zinc-blende ZnS, H interstitial (H_i), N↑ − N↓ equivalent to 0 μB at q = +1 and 1 μB at q = 0 by HSE06 (remark: a lower electronic state was found; one charge is never the lowest (negative U); one vibration describes it poorly; such barriers missed their lab check, and real ones can be far lower) -> classical hole capture barrier at charge 0 from the configuration coordinate diagram 0.12 eV
pristine p(2×2)-reconstructed Ge(100) with buckled dimers, O atom (bonded to C and Al, and to Ge of the surface) of intact adsorbed AlMe2(OiPr), coverage = 0.78/nm2 by r2SCAN ΔSCF on r2SCAN+rVV10 geometries (remark: its lab check passed, but had no case like this) -> BE(O 1s) relative to E_vac of the surface prior to adsorption (single-line experimental calibration) 536.69 eV
gaseous BCl2(NC4H8), name: dichloro(pyrrolidino)borane by G0W0@ωB97X-D3(BJ)//ωB97X-D3(BJ) (remark: not checked against measurements) -> binding energy of occupied level 17, counted from the highest, with levels of like energy grouped 20.3 eV, binding energy of occupied level 18, counted from the highest, with levels of like energy grouped 23.8 eV, binding energy of occupied level 19, counted from the highest, with levels of like energy grouped 24.8 eV, binding energy of occupied level 20, counted from the highest, with levels of like energy grouped 24.9 eV, binding energy of occupied level 21, counted from the highest, with levels of like energy grouped 25.8 eV, binding energy of occupied level 22, counted from the highest, with levels of like energy grouped 29.0 eV
first intermediate in the aqueous cleavage of the Si-Si bond of SiH2(SiH3)-SiH3 (a cluster model of silicon) by OH⁻, no further explicit waters, etchant at 1 mol/L, associative path; at this point: adduct by ωB97M-V/SMD//B3LYP-D4 -> WBI(Si–Si_leaving) 0.63, IAO partial charge of the central Si 0.63 e, leaving Si atom charge (IAO) 0.05 e, WBI of the newly formed Si–O bond 0.48
cubic Y2O3 (space group Ia-3), Ge on Y's site, charge 0, spin 1/2, on the Y site with 6 O at a mean 2.28 Å, about C3 symmetry, nucleus: Y with 6 O at 2.18 to 2.36 Å, 4.22 Å from the atom with the most spin, mean of 3 alike by DD-PBE0 on HSE06 geometries (remark: this charge is never the stable one; the isotropic part lacks core polarization) -> isotropic HFCC of ⁸⁹Y -0.33 MHz, axial component b of the ⁸⁹Y hyperfine tensor (where A∥ = a + 2b) -0.09 MHz
C-substituted o-HfO2 (Pca2₁, polar) with C on 1.56% of anion sites and compensating vacancies on 1.56% of O sites, stress-free Hf32CO62 supercell, uniform polarization switching with interchange of the polar and nonpolar layers by r2SCAN+rVV10 (remark: not checked against measurements; another path to the same state is lower) -> ferroelectric switching barrier 94.4 meV per formula unit
monoclinic HfO2 (space group P21/c), S on O's site next to W on Hf's site, charge 0, spin 1, on the O site with 3 Hf at a mean 2.08 Å, about C1 symmetry, nucleus: Hf with 7 O at 2.04 to 2.23 Å, 3.49 Å from the atom with the most spin by r2SCAN on HSE06 geometries (remark: hardly checked against measurements for such a metal; the isotropic part lacks core polarization) -> ¹⁷⁷Hf isotropic hyperfine parameter a_iso 5.26 MHz, ¹⁷⁷Hf anisotropic hyperfine parameter b (A∥ = a + 2b) 0.25 MHz
amorphous In-Ga oxide (In:Ga = 2:1), Ga atom (bonded to 5 O; 2.41 Å from the defect) at interstitial H (charge +1; as a hydroxyl; nearest metals Ga at 2.4 Å, Ga at 2.4 Å, Ga at 2.4 Å, In at 2.8 Å and In at 2.9 Å) by LAK on r2SCAN geometries (remark: such values missed their lab check; a learned potential made the glass; the sign means little, as η is near 1) -> gallium-71 quadrupolar coupling C_Q 11.1 MHz
added hydrogen atom in amorphous Ru70Ta30, mean across supercells by r2SCAN (remark: this method missed its lab check on diffusion barriers; a learned potential made the glass) -> ΔZPE of the solution energy at the ground-state site, from gas-phase H2 0.01 eV, quantum zero-point correction to the permeation activation energy from molecular H2 gas 0.03 eV, ZPE correction to the diffusion activation energy 0.02 eV
gas-phase ligand exchange Ir(hfac)(CO)2 + Zn(C2H5)2 → Ir(C2H5)(CO)2 + Zn(C2H5)(hfac), hfac: hexafluoroacetylacetonate by r2SCAN-D4//ωB97X-D3(BJ) (remark: not checked against measurements; DFT didn't confirm the whole path; the saddle lies below the separated products; part of the path wasn't followed, so the barrier may be higher) -> enthalpy of the singlet transition state relative to the separated reactants at 298 K 11.2 kJ mol⁻¹
polar o-phase (Pca21) Hf0.5Zr0.5O2 (011) film with 8 layers of metal ions and vacuum on both sides, polarization along the c axis, alternating Hf/Zr layers, coverage of 1 HCl per 37 Å² on each surface by PBEsol on r2SCAN+rVV10 geometries (remark: not checked against measurements; it may have no barrier to the lower form; sensitive to the arrangement of H; only metastable) -> vacuum level difference between the polar faces (positive minus negative) -1.81 eV
reaction MoH2Cp2* + H* → MoHCp2* + H2* on Mo(111) by rev-vdW-DF2 (remark: this method missed its lab check; an adsorbate's ring lies on the surface, and has nearly left its metal; the barrier may be far too high, as the path may not begin at the reactant's lowest pose) -> activation energy relative to the separately adsorbed reactants 2.87 eV
gaseous Sc(NH2)(OEt)2, name: amidodiethoxoscandium by ωB97X-D3(BJ) -> zero-point energy correction 4.495 eV
bare (010) facet of the β polymorph of Ga2O3, ordered monolayer of the alcohol C12H26O (R-OH → RO* + H*, R = dodecyl, H* on a surface anion), surface density 2.91 molecules per nm², 2 in each cell by optB88-vdW on rev-vdW-DF2 geometries (remark: this kind of calculation missed its lab check; such changes were mostly too negative) -> work function shift ΔΦ on coating (vacuum-level step, excluding band bending) -1.36 eV
amorphous Ta2O5 with a surface OH concentration of 4.7 × 10¹⁴ cm⁻², etch step *Ta + *OH + HCl(g) + H2O(g) → *Ta-Cl + H2O(g) + H2O(g) (HCl turning OH into H2O, with H2O as the proton's relay), before the step the site Ta has bonds to O of 1.90, 1.90, 1.90, 2.04, 2.09 and 2.10 Å, 1.27 nm² slab cell by r2SCAN+rVV10 (remark: one patch of a glass that a learned potential made; the surface is metastable, as it has a lower form) -> interatomic distance between the newly bonded Ta and Cl atoms in the product 2.48 Å
ZnO (P63mc) with V on 6.25% of the Zn sites (2.6×10²¹ cm⁻³), periodic array of neutral dopants, at the undoped r2SCAN lattice, no spin-orbit coupling by LAK on r2SCAN geometries (remark: not checked against measurements) -> penetration of the Fermi level into the conduction band of the impurity-free host with as many electrons in a uniform positive background 1.746 eV
amorphous-phase Al2O3, one triplet O2 molecule, static geometry at the minimum-energy site of one simulation cell, centre 2.31 Å from the closest atom of the guest-free glass, closest contact O···Al = 2.39 Å by r2SCAN+rVV10 (remark: a learned potential made the glass; the search can miss sites where the gas takes an electron or reacts) -> maximum guest harmonic frequency in the frozen-host approximation 1520 1/cm, 2nd highest guest harmonic frequency in the frozen-host approximation 240 1/cm, harmonic vibrational frequency of the guest's 3rd highest mode with the glass atoms frozen 200 1/cm, 4th highest harmonic vibrational wavenumber of the guest in the rigid glass 170 1/cm, 5th highest harmonic vibrational wavenumber of the guest in the rigid glass 160 1/cm, 6th highest harmonic vibrational wavenumber of the guest in the rigid glass 150 1/cm
amorphous Ga-Zn oxide (Ga:Zn = 1:5), O atom (bonded to 4 Zn at 1.94 to 1.96 Å), defect-free, quenched sample 6 by r2SCAN with semicore states (remark: such values missed their lab check; a learned potential made the glass) -> nuclear quadrupole coupling constant C_Q of ¹⁷O -1.72 MHz
amorphous Si3N4 with 4.3 F and 4.3 NH per nm², etch step (*N)3SiF + H(g) → (*N)2SiF• + *NH (H• breaking the Si-N back bond, from the N side), at a site with one Si that starts bonded to F at 1.58, N at 1.73, N at 1.77 and N at 1.80 Å, whose 1.73 Å bond breaks, 1.16 nm² cell by r2SCAN+rVV10 (remark: one patch of a glass that a learned potential made; one site of one small amorphous model; the surface is metastable, as it has a lower form) -> zero-point energy term in the adsorption energy of the pre-reaction complex 0.1 eV
In-Ga-Zn oxide (amorphous, 2:1:1 metal atomic ratio), Ga atom (bonded to 4 O; 2.99 Å from the defect) at interstitial H (charge -1; as a hydroxyl; nearest metals Zn at 2.4 Å, Zn at 2.4 Å, Ga at 2.8 Å, In at 2.9 Å and Ga at 3.0 Å) by r2SCAN (remark: such values missed their lab check; a learned potential made the glass; it may ionize in a larger cell; metals trap two of the electrons, and in HSE06 such forms are almost never as stable as charge +1) -> gallium-71 quadrupolar coupling C_Q 22.1 MHz, EFG asymmetry parameter η 0.86
surface reaction CH2C(O)O(ads) + O(ads) → CHC(O)O(ads) + OH(ads) on Rh(100) by harmonic transition-state theory on r2SCAN+rVV10//rev-vdW-DF2 (remark: the same calculation in rev-vdW-DF2 missed its lab check on barriers) -> log10 of the forward reaction rate per site in s⁻¹ at unit coverages and 200 °C -1.1, log10 of the forward reaction rate per site in s⁻¹ at unit coverages and 300 °C 1.3, log10 of the forward reaction rate per site in s⁻¹ at unit coverages and 400 °C 3.0, log10(k_rev/s⁻¹) at 300 °C, per site at unit coverages 3.0
In-Ga-Zn oxide (amorphous, 1:4:1 metal atomic ratio), O atom (bonded to 1 In and 2 Ga; 3.79 Å from the defect) at an O vacancy holding one H (charge -1; as H on metal; the missing O was bonded to 1 In and 3 Ga; nearest metals Ga at 1.8 Å, Ga at 2.0 Å, In at 2.5 Å, Ga at 2.5 Å and Ga at 3.1 Å) by HSE06 on r2SCAN geometries (remark: such values missed their lab check; a learned potential made the glass; metals trap two of the electrons, and in HSE06 such forms are almost never as stable as charge +1) -> nuclear quadrupole coupling constant C_Q of ¹⁷O 4.12 MHz
Ga vacancy near the pseudomorphic Al0.5Ga0.5N/GaN(0001) interface, GaN side of interface 1, the Ga-face (0001) of GaN facing Al0.5Ga0.5N, 3.6 Å in, 4 N neighbours by HSE06 (remark: one site in one model) -> M_tot (spin) for charge state -1 2 μ_B, smallest N-N interatomic distance across the vacant site (charge state -1) 3.42 Å, maximum on-site spin moment from Hirshfeld partitioning, on N, charge state -1 0.74 μ_B
intermediate in the aqueous oxidation of the Si-Si bond of SiH(OH)-Si on an edge of a ten-atom cage cut from silicon and capped with H, as on a (100) face (a cluster model of silicon) by ClO⁻, 3 further explicit waters, etchant at 1 mol/L, multistep oxidation; at this point: adduct by B3LYP-D4/C-PCM -> distance between the central Si and the leaving Si 2.379 Å
O_i point defect near the interface of a-HfO2 on a-InGaZnO4, located 0.7 Å inside the amorphous InGaZnO4 layer from interface 1, coordinated by 1 In + 1 O at charge +1 and by 1 Ga + 1 In + 1 Zn at charge -2 by HSE06 (remark: one site in one model; one charge is only metastable; the glass itself may hold the carrier; the defect moves or rebonds away from this site; its depth differs with its charge; this method missed its lab check; includes rebonding) -> ΔQ (0/-1) 15.0 amu^½ Å
amorphous In-Ga-Zn oxide (In:Ga:Zn = 1:3:6), Zn atom (bonded to 4 O; 3.73 Å from the defect) at an O vacancy (charge 0; the missing O was bonded to 1 Ga and 2 Zn; nearest metals Zn at 1.3 Å, Ga at 1.6 Å, Ga at 2.8 Å, Zn at 2.9 Å and Zn at 3.4 Å) by r2SCAN (remark: such values missed their lab check; a learned potential made the glass) -> ⁶⁷Zn NMR quadrupolar coupling parameter C_Q 32.0 MHz, EFG asymmetry parameter η 0.16
rutile SnO2 (space group P42/mnm), Sb migration by the interstitial mechanism, path: the lowest for long-range travel along one line, charge +3 by r2SCAN (remark: not checked against measurements) -> migration energy ΔEm 1.49 eV, pressure derivative of the migration barrier, dE_m/dP -2.3 Å3, strain derivative of the migration barrier for biaxial strain in the (001) plane (tensile positive) 166 meV/%, strain coefficient of the migration energy under uniaxial tension along [100] 33 meV/%
reactant complex of the gas-phase abstraction Ru(dmbd)(CO)3 + Br → Ru(CH3C(CH2)C(CH2)CH2)(CO)3 + HBr, doublet; dmbd: 2,3-dimethylbutadiene by ωB97M-V//ωB97X-D3(BJ) (remark: not checked against measurements) -> H − H(separated reactants) at 298 K -83.7 kJ mol⁻¹
unmodified MgO (100) surface, ordered monolayer of the amine C4H11N (R-NH2 → RNH2*, R = butyl), surface density 3.25 molecules per nm², 2 in each cell by optB88-vdW on rev-vdW-DF2 geometries (remark: this kind of calculation missed its lab check; such changes were mostly too negative) -> work function shift ΔΦ on coating (vacuum-level step, excluding band bending) -1.11 eV
wurtzite AlN (space group P6_3mc, No. 186), complex of an Al vacancy and a substitutional C impurity at the N site (V_Al–C_N), spin magnetic moments of 0 and 1 μB in charge states 0 and -1, respectively, metastable in charge state -1 by r2SCAN (remark: it has rearranged away from the named sites; one charge is never the lowest (negative U); the same atoms are lower as another defect; this method missed its lab check) -> trap level Et − Ev (-/0) 3.44 eV, trap depth Ec − Et (-/0) 1.47 eV
initially bare Nb(110), after adsorbing 26.1 F per nm², 0.92 nm² cell by r2SCAN+rVV10 (remark: a rebuilt layer, which a real surface needn't reach) -> q_F from Bader charge analysis, averaged over added F with 3 Nb in the first coordination shell -0.74 e, mean bonded F-Nb interatomic distance, added F attached to 3 Nb 2.192 Å
the aqueous cleavage of the Si-O bond of Si(OSiH3)(OH)2-OSiH3 (a cluster model of SiO2) by water, no further explicit waters, etchant at 1 mol/L, associative path by ωB97M-V/SMD//B3LYP-D4 (remark: this method missed its lab check) -> Gibbs energy change ΔG for forming the prereaction complex from the separated reactants at 25 °C 8.4 kJ mol⁻¹, Gibbs free energy of the first transition state (Si-O bond formation) relative to the separated reactants at 25 °C 102.8 kJ mol⁻¹, relative Gibbs energy of the intermediate adduct (25 °C, separated reactants taken as zero) 93.9 kJ mol⁻¹, Gibbs free energy ΔG at 25 °C of the second transition state, in which the Si–O bond breaks and H is transferred, referenced to infinitely separated reactants 143.2 kJ mol⁻¹, Gibbs free energy of the product complex relative to the separated reactants at 25 °C 32.6 kJ mol⁻¹